Calculated properties

a mean-field microkinetic model on rev-vdW-DF2 (worse than guessing on published processes) gives the CpNiNO/H₂ thermal ALD process for Ni on a Ni(111) surface (doses: 10 Pa for 2 s then 100 Pa for 10 s, with 5 s purges) (remark: this model missed its lab check; may miss an oxide, with no Hubbard U; the model has no sink for the precursor's carbon, so any that stays limits growth; self-limited growth) a net Ni deposition per ALD cycle at 300 °C of 3.0 atoms/nm² and a net Ni deposition per ALD cycle at 400 °C of 3.5 atoms/nm². a mean-field microkinetic model on rev-vdW-DF2 (worse than guessing on published processes) predicts that thermal ALD of NiSi on Ni/Si-terminated NiSi(010) (axes b < a < c) from Ni(tmeda)Cl2, then Si2Cl6, then H2 (doses: 10 Pa for 2 s then 100 Pa for 10 s then 100 Pa for 10 s, with 5 s purges, tmeda: tetramethylethylenediamine) (remark: this model missed its lab check; growth from the precursor alone may be false; the model has no sink for the precursor's carbon, so any that stays limits growth; saturation is unsure, as dense layers rebuild the surface; self-limited growth, off the film's composition) has a net Ni deposition per ALD cycle at 200 °C of 0.73 atoms/nm² and a net Si deposition per ALD cycle at 200 °C of 0.28 atoms/nm².